polar orthorhombic ZrO2 (space group Pca2_1) with 6.25% of the cations replaced by Y and 6.25% by V, stress-free, one quasi-random Zr28Y2V2O64 cell, single domain, axis 1 the long one and 3 along the polarization as counted from fluorite | GGA-PBEsol (remark: not checked against measurements; uncertain, as one strain is very soft) | piezoelectric constant d31: -3.1 pm/V | piezoelectric constant d32: -3.9 pm/V | piezoelectric constant d15: 11.7 pm/V | piezoelectric constant d24: 12.6 pm/V